Computed values

Calculations on Hf₃N₂O₃ (#63) with r2SCAN (remark: doubtful: the result may have an error that comes from the set-up or the analysis) yield an electron band mass of 1.26 m0. With LDA, we obtain for Cs₂LiSbI₆ (#225) ((001) biaxial strain, ε = +1.5%) an electron band mass of 0.33 m0. Calculations on YbMg2SbBi (P3m1) (-2.25% uniaxial strain along [0001], other dimensions held) with SCAN yield an electron band mass of 0.25 m0. With rev-vdW-DF2, we obtain for BAs (#187) an electron band mass of 0.35 m0. With revPBE+D3, we obtain for MgCd3Zn3O7 (Cm) (+1.6% uniaxial strain along [001], other dimensions held) an electron band mass of 0.12 m0. With PBE+D3(BJ), we obtain for In₃GaTeSe₃ (#6) ((001) biaxial strain, ε = -1.5%) an electron band mass of 0.08 m0. With LDA, we obtain for H (#65) (shear strain of +1.5% between the [010] and [100] directions) (remark: doubtful: this method may have relaxed the cell to another structure than the given one) an electron band mass of 0.46 m0. Calculations on CdSnO₃ (cadmium tin oxide) (#12) (under uniaxial strain of -2.4% in the [010] direction) with TPSS yield an electron band mass of 0.20 m0. Calculations on LaNbO₄ (lanthanum niobium oxide) (#65) (in the YNbO₄ lattice) with r2SCAN yield an electron band mass of 0.80 m0. Calculations on ordered WS₁.₇₅Te₀.₂₅ (#8) with vdW-DF2 yield an electron band mass of 0.57 m0. With r2SCAN, we obtain for Sc₂GaAlO₆ (scandium gallium aluminum oxide) (#187) (-3% (0001) biaxial strain, out-of-plane dimension fixed) an electron band mass of 0.64 m0. Calculations on Sr₄HgSnS₆ (strontium mercury tin sulfide) (#164) with PBE yield an electron band mass of 0.48 m0. With PBE, we obtain for ordered In₀.₅Ga₁.₅O₃ (#8) an electron band mass of 0.19 m0. With r2SCAN+D3(BJ), we obtain for ordered WS₀.₅Se₁.₅ (#12) (shear strain of +3% between the [010] and [100] directions) (remark: doubtful) an electron band mass of 0.51 m0. Calculations on H4SnN2F2 (C2/m) with GLLB-SC yield an electron band mass of 0.47 m0. With PBE, we obtain for HfZrTi₂O₈ (hafnium zirconium titanium oxide) (#12) ((100) biaxial strain, ε = +1%) an electron band mass of 0.98 m0.